First-principles data

r2SCAN+D3(BJ) gives NbPtS6Ta in Cm, no. 8 a mean distance between the platinum site and the 6 closest atoms of 2.386 angstrom.
r2SCAN+D3(BJ) gives PtS3SeZr in Cm, no. 8 a mean distance between the platinum site and the 6 closest atoms of 2.458 angstrom.
DFT-PBEsol gives Ba2IrPtO6 in Fm-3m (remark: doubtful) a mean distance between the platinum site and the 6 closest atoms of 2.046 angstrom.